Simulation summary

rhombohedral As₂Ga₇Sb₅ (space group #160), 1 GPa
functional: DFT (r2SCAN)
volume change: -1.675 %

hexagonal Ga₂LaNi₄Zr (space group #187)
functional: DFT (r2SCAN)
density of electronic states g(E) within roughly 0.2 eV on either side of the Fermi level: 0.708 states/eV per atom

cubic Ag₃Pt (space group #221), +1% [111] uniaxial strain
functional: DFT (r2SCAN)
lowest zone-centre optic mode frequency (negative when imaginary): 108.7 cm^-1

tetragonal Ba₃CuN₂O (space group #123)
functional: DFT (LDA)
elastic constant C33: 176.0 GPa
elastic constant C44: 22.00 GPa
ν_H: 0.321
polycrystalline longitudinal sound velocity: 4.505 km s⁻¹
aggregate shear-wave velocity V_S: 2.313 km s⁻¹
Debye temperature from elastic wave velocities: 283.7 K

monoclinic Mo₃S₄Se₂ (space group #8), with the lattice vectors of Hf₃S₄Se₂
functional: rVV10
density of electronic states g(E) within roughly 0.2 eV on either side of the Fermi level: 0.639 states/eV per atom
spin polarisation near the Fermi level: 15.69 %
largest local spin magnetic moment μ_spin: 0.860 Bohr magnetons

Mn2Fe4Al3Sn3 (space group Imm2)
functional: hybrid DFT (HSE06)
heat of formation: 0.02 eV atom⁻¹

rhombohedral FeNb₃Ti₂ (space group #166)
functional: DFT (r2SCAN)
density of electronic states g(E) within roughly 0.4 eV on either side of the Fermi level: 0.803 states/eV per atom
maximum phonon frequency at Γ (simulation cell): 334.1 cm^-1

cubic AlFeMnPt (space group #216)
functional: MACE-MPA-0 (machine-learned potential)
heat of formation: -0.46 eV atom⁻¹

hexagonal B₆Mo₂Y (space group #191), with the lattice vectors of YNb₂B₆
functional: DFT (r2SCAN)
density of electronic states g(E) within roughly 0.2 eV on either side of the Fermi level: 0.502 states/eV per atom

NbPd2Zn3 (space group P4mm)
functional: DFT (r2SCAN)
heat of formation: -0.34 eV atom⁻¹

orthorhombic Br₃ClV (space group #31)
functional: sX-LDA
net magnetization: 0.20 μB per atom

monoclinic CoIrSb₂Te₂ (space group #4)
functional: vdW-DF3-opt1
V/N: 21.3 Å³/atom